{"compound": "Ca3MgTe4", "space_group": "Pm-3m, #221", "method": "B1WC", "remark": "doubtful: it includes the strain energy of another functional's geometry", "CaTe–MgTe mixing energy (Fm-3m endmembers as reference) [meV per atom]": 35.14}
{"compound": "CaMgTe2", "space_group": "P4/mmm, #123", "method": "optB88-vdW", "CaTe–MgTe mixing energy (Fm-3m endmembers as reference) [meV per atom]": 40.75}